r2SCAN+rVV10 gives an antipolar o-Hf0.5Zr0.5O2 (011) film (Pbca, freestanding, 8 cation layers thick) (indexing cell: 10.0 × 5.2 × 5.1 Å, cation order: alternating Hf/Zr planes, H2O coverage: 6 per 73 Å² cell on each face) (remark: not checked against measurements; some molecules are loosely bound and turn easily; sensitive to the arrangement of H) a spacing between cation layers 7 and 8 (counted from the face with the higher vacuum level) of 1.772 Å.